First-principles data

crystal; space group; functional; remark; E_form [eV per atom]
Zr2Ag3; I4/mmm; DFT (LDA); doubtful: it includes the strain energy of another functional's geometry; -0.08
ZrTaAlC; P63mc; DFT-r2SCAN; -; -0.71
SrLa2P; R3m; DFT-r2SCAN; -; -0.83
Na2LiCa6N3Te3; C2/m; DFT-PBEsol; doubtful: it relaxed to a cell whose proportions differ from the given one's by over 8%; -1.07
Zr2TiS4Se2; Cm; r²SCAN-L; doubtful: it includes the strain energy of another functional's geometry; -1.56
full-Heusler HfNi2Sn; Fm-3m; optB86b-vdW; doubtful: it includes the strain energy of another functional's geometry; -0.53
Sc2MoGa5; I4mm; vdW-DF-C09; doubtful: it includes the strain energy of another functional's geometry; -0.44
Rb3TlLa2In2O8; C2/m; MACE-MPA-0 (machine-learned potential); -; -2.04
Zn2In3; P4/mbm; PET-OMat-S (machine-learned potential); -; 0.07
BaPd3Ga4; P4/mmm; PET-MAD-S 1.6 (machine-learned potential); -; -0.59
CsCaSbCl6; P312; optPBE-vdW; doubtful: it includes the strain energy of another functional's geometry; -1.88
Mg2Hf2Ti; I4/mmm; DFT-HSE06; doubtful: it includes the strain energy of another functional's geometry; 0.03